DFT results

r2SCAN meta-GGA gives MoSi [P2_13] a volume of 14.3 Å³ per atom.
r2SCAN meta-GGA predicts that KMn2H6 [Fm-3m] has a shear modulus of 36 GPa and a Young's modulus of 88 GPa.
r2SCAN meta-GGA predicts that TcRu3 [Pmmn] has a shear modulus of 207 GPa and a Young's modulus of 517 GPa.
r2SCAN meta-GGA predicts that Mn4NiSiB2 [I4/mcm] has a largest atomic moment of 2.63 μB, a magnetisation of 1.55 T, a size of the spin polarisation at Fermi level of 20 % and a lead of parallel spins over the best other order of 9 meV per magnetic atom.
r2SCAN meta-GGA predicts that Fe3SnSi [P4/nmm] has a formation energy of 0.00 eV per atom.
r2SCAN meta-GGA predicts that MnAl3Ge [Imm2] has a largest atomic moment of 3.45 μB, a magnetisation of 0.02 T, a size of the spin polarisation at Fermi level of 3 % and a lead of parallel spins over the best other order of -96 meV per magnetic atom.
r2SCAN meta-GGA predicts that TiAu2 [I4/mmm] has a largest atomic moment of 0.65 μB, a magnetisation of 0.00 T, a size of the spin polarisation at Fermi level of 0.00 % and a lead of parallel spins over the best other order of -18 meV per magnetic atom.
HSE06+D3 predicts that In2Ge3Sb2 [Pc] has a theoretical band gap of 0.69 eV.
r2SCAN+U gives CuSiO3 [Pmma] a gain of a spin spiral over the lowest collinear order of 0.3 meV per magnetic atom.
r2SCAN meta-GGA predicts that ZrNbFe3Ga [P-3m1] has a density of 8.03 g/cm³, an energy above competing phases of 26 meV/atom, a cohesive energy of 5.08 eV/atom and a states at Fermi level of 0.58 per eV per atom.
r2SCAN meta-GGA predicts that La2Fe4Ge3Si [Amm2] has a formation energy of -0.45 eV per atom.
r2SCAN meta-GGA gives GeNbO4 [Pc] a volume of 11.5 Å³ per atom.
G₀W₀@r2SCAN gives MgB4O7 [Ama2] a theoretical excess of the least direct gap over the band gap by G0W0, before the exciton of 0.00 eV.
PBEsol+DMFT at 600 K predicts that BeAlVO4 [Pnma] (double counting: following, bands: pbesol, kelvin: 600) has a magnetic ions' share of the states at the poorer edge of the gap by DMFT, taken as 0 if there is no gap or a wide band sets it of 89 %.
r2SCAN+U predicts that Ti2VO4 [P1] has a shear modulus of 73 GPa and a Young's modulus of 191 GPa.
r2SCAN+rVV10 predicts that OsSb2O7 [P2_1/c] has a largest atomic moment of 0.65 μB, a magnetisation of 0.00 T, a size of the spin polarisation at Fermi level of 0.00 % and a lead of parallel spins over the best other order of -28 meV per magnetic atom.
r2SCAN meta-GGA predicts that the (10-11) surface of NaAlGe3O8 [R-3m] has a surface energy of 0.98 J/m².
a learned potential, on a structure that the potential relaxed and DFT didn't gives NiSi3P2 [I-4m2] a volume by a learned potential, on a structure that it relaxed and DFT didn't of 17.77 Å³ per atom, a formation energy by a learned potential, on a structure that it relaxed and DFT didn't of -0.121 eV per atom and an energy above rivals by a learned potential, on a structure that it relaxed and DFT didn't of 151 meV per atom.
r2SCAN meta-GGA predicts that V14Mo31N48 [P-31m] has a net magnetic moment of 0.00 μB per atom.
r2SCAN meta-GGA predicts that Ca3NiSi6 [R-3m] has a density of 2.76 g/cm³ and a states at Fermi level of 0.181 per eV per atom.
r2SCAN+U predicts that NiTeO4 [I41md] has a largest atomic moment of 1.69 μB, a magnetisation of 0.00 T and a lead of parallel spins over the best other order of -24 meV per magnetic atom.
r2SCAN meta-GGA predicts that the D022 VPd3(114) surface has a work function of 4.56 eV.
r2SCAN+rVV10 predicts that Si3As4 [P-43m] has a volume of 21.4 Å³ per atom.
r2SCAN meta-GGA predicts that Ge2Te [Cmcm] has a net magnetic moment of 0.00 μB per atom.